Ti6MoSb2 in No. 189 | DFT-r2SCAN (remark: doubtful: it includes the strain energy of another functional's geometry) | enthalpy of formation: -0.31 eV atom⁻¹
Hf8Ru3Au in No. 123 | BLYP (remark: doubtful: it includes the strain energy of another functional's geometry) | enthalpy of formation: -0.47 eV atom⁻¹
Pd2GeS6 in No. 12 | r2SCAN+D3(BJ) | enthalpy of formation: -0.36 eV atom⁻¹
NbPt6Zn in P4/mmm | SevenNet-0 (machine-learned potential) | enthalpy of formation: -0.52 eV atom⁻¹
MgTi3Fe4 in No. 166 | AM05 (remark: doubtful: it includes the strain energy of another functional's geometry) | enthalpy of formation: -0.12 eV atom⁻¹
LaZrNO2 in No. 74 | DFT-PBEsol | enthalpy of formation: -2.84 eV atom⁻¹
Sn5Pb2Si3 in No. 44 | MACE-MPA-0 (machine-learned potential) (remark: doubtful: it relaxed to a cell whose proportions differ from the given one's by over 8%) | enthalpy of formation: 0.17 eV atom⁻¹
CaMgPF in No. 129 | r2SCAN+rVV10 | enthalpy of formation: -2.25 eV atom⁻¹
CdCo2AsP in No. 107 | DFT-HSE06 (remark: doubtful) | enthalpy of formation: -0.08 eV atom⁻¹
ZrW2C2 in No. 71 | DFT-r2SCAN | enthalpy of formation: -0.36 eV atom⁻¹
V3IrGaTe8 in R3m | SevenNet-0 (machine-learned potential) | enthalpy of formation: -0.35 eV atom⁻¹
UAgSi in No. 194 | SCAN+rVV10 | enthalpy of formation: 0.04 eV atom⁻¹
Sr2NiSO6 in No. 87 | DFT-PBEsol | enthalpy of formation: -1.80 eV atom⁻¹
Ag4S3 in No. 141 | DFT-r2SCAN | enthalpy of formation: -0.01 eV atom⁻¹
Zr3TiSe8 in No. 65 | SCAN (remark: doubtful: it includes the strain energy of another functional's geometry) | enthalpy of formation: -1.31 eV atom⁻¹
Ti6C5O in C2/m | AM05 (remark: doubtful: it includes the strain energy of another functional's geometry) | enthalpy of formation: -1.29 eV atom⁻¹
Ni6Ag2Sn4BiSb in P1 | N12 (remark: doubtful: it includes the strain energy of another functional's geometry) | enthalpy of formation: -0.22 eV atom⁻¹
Ti3NO2 in No. 164 | DFT-HSE06 | enthalpy of formation: -2.21 eV atom⁻¹
TaTi2 in No. 227 | DFT-HSE06 (remark: doubtful: it includes the strain energy of another functional's geometry) | enthalpy of formation: 0.18 eV atom⁻¹
Sc2TaFe in Imm2 | DFT-r2SCAN | enthalpy of formation: 0.09 eV atom⁻¹
NaLaTi2O6 in R3 | DFT-PBEsol | enthalpy of formation: -3.15 eV atom⁻¹
SiGe8C7 in No. 156 | r2SCAN+rVV10 | enthalpy of formation: 0.58 eV atom⁻¹
Nb6MoPd in No. 65 | r2SCAN-L (remark: doubtful: it includes the strain energy of another functional's geometry) | enthalpy of formation: -0.11 eV atom⁻¹
Ba2Au6Tl5In in No. 6 | PET-MAD-S 1.6 (machine-learned potential) | enthalpy of formation: -0.41 eV atom⁻¹
InGa5AsP5 in No. 156 | DFT-r2SCAN | enthalpy of formation: -0.45 eV atom⁻¹
Mo4AuGeC2 in P-6m2 | SevenNet-0 (machine-learned potential) | enthalpy of formation: -0.15 eV atom⁻¹
Ti3S4Se2 in No. 156 | vdW-DF2 (remark: doubtful: it includes the strain energy of another functional's geometry) | enthalpy of formation: -1.22 eV atom⁻¹
Ta2W3Mo2 in No. 166 | DFT (LDA) | enthalpy of formation: -0.13 eV atom⁻¹
LuZnSn2 in No. 129 | DFT-PBEsol | enthalpy of formation: -0.43 eV atom⁻¹
CdSn2HgSe4 in No. 10 | PET-OMat-S (machine-learned potential) | enthalpy of formation: -0.35 eV atom⁻¹
Cd3GeS3Te in No. 38 | OFR2 (remark: doubtful: it includes the strain energy of another functional's geometry) | enthalpy of formation: -0.48 eV atom⁻¹
VHfS4 in No. 82 | DFT-r2SCAN | enthalpy of formation: -1.10 eV atom⁻¹